Simulation summary

| formula | space group | system | functional | remark | result |
|---|---|---|---|---|---|
| ZnInAsTe | R3m | In on Zn's site, in the growth that favours it most | r2SCAN+rVV10 with HSE06 band edges | - | formation energy with Fermi level at valence band top (charge +1) -0.57 eV; formation energy with Fermi level at valence band top (charge 0) 0.43 eV |
| SrMoO<sub>4</sub> (strontium molybdate(VI)) | P2<sub>1</sub>/c | hydrogen interstitial defect | r2SCAN with HSE06 band edges | - | zero phonon line (hole capture at charge 0) 4.30 eV; relaxation energy (hole capture at charge 0) 1.36 eV; mean phonon energy (hole capture at charge 0) 61 meV; classical barrier to nonradiative capture (hole capture at charge 0) 1.57 eV; emission peak if radiative (hole capture at charge 0) 2.93 eV; emission width at 300 K (hole capture at charge 0) 0.75 eV |
| monoclinic gallium sesquioxide | - | substitutional hafnium on the gallium site, site 4i at 0.34 0 0.19 | HSE | further charges may be stable | transition level above valence band (+1/0) 4.18 eV; transition level below conduction band (+1/0) 0.03 eV |
| SrAu<sub>2</sub>Al | Pnma | (101) surface plane, outermost layer Au, subsurface Sr and Au | r²SCAN | - | work function 2.89 eV |
| Zr5Sb3S | P63/mcm | (10-10) surface, ending in Sb over Zr | r²SCAN | - | work function 4.27 eV |
| CaZrV<sub>2</sub>O<sub>8</sub> | I-4m2 | vanadium-site vacancy, site 2b at 0 0 0.5 | r2SCAN with HSE06 band edges | - | transition level above valence band (-1/-2) 2.51 eV; transition level below conduction band (-1/-2) 1.47 eV |
| Na3OCl | Pm-3m | interstitial Na, in the growth that favours it most | r2SCAN with HSE06 band edges | - | formation energy with Fermi level at valence band top (charge +1) -2.06 eV; formation energy with Fermi level at valence band top (charge 0) 1.50 eV |
| HgCd<sub>2</sub>Se<sub>3</sub> | Cc | selenium interstitial, in the growth that favours it most | r2SCAN+rVV10 with HSE06 band edges | - | formation energy with Fermi level in mid gap 1.54 eV |